Computed values

Task: estimate the DFT-HSE06 result for a Si-site vacancy close to the SiO$_2$/4H-SiC interface, model 3 with SiO$_2$ on both polar faces (depth 3.2 Å in 4H-SiC from interface 1, Si-face (0001) 4H-SiC/SiO$_2$, 4-fold C-coordinated site) (remark: one site in one model; the defect moves or rebonds away from this site; a broken-symmetry spin state; this method missed its lab check).
Answer: vertical charge transition level (charge +1 to 0) above the valence-band maximum of 4H-SiC 2.31 eV, structural relaxation energy after vertical charging, q = +1 to q = 0 0.52 eV, vertical charge transition level (charge 0 to +1) above the valence-band maximum of 4H-SiC 1.33 eV, structural relaxation energy after vertical charging, q = 0 to q = +1 0.47 eV and ΔQ (+1/0) 2.3 amu^½ Å